SiH3 adsorbed on the (10-15) face of ruthenium with an existing adlayer of 1.8 acac/nm², 1.69 nm² cell, acac: acetylacetonate by rev-vdW-DF2 → shortest bond from adsorbate Si to surface Ru 2.35 Å, shortest bond from adsorbate H to surface Ru 1.71 Å, longest Si-H bond length within the adsorbate 1.80 Å
adsorbed SiH3CH3 on the mixed Ru/Si-terminated (110) surface of CsCl-type RuSi with a precoverage of 12.3 F atoms per nm², 0.97 nm² cell by rev-vdW-DF2 (remark: the surface itself rearranges; the layer rearranges into a lower form than its reference; an adsorbed state may be short-lived; it may split as it lands; the layer has a lower arrangement that the search missed; may include a further rebuilding of the surface) → shortest bond from adsorbate Si to surface Ru 2.49 Å, shortest bond from adsorbate H to surface Ru 1.70 Å, longest C-H bond length within the adsorbate 1.10 Å, C-Si bond length within the adsorbate 1.87 Å, longest Si-H bond length within the adsorbate 1.71 Å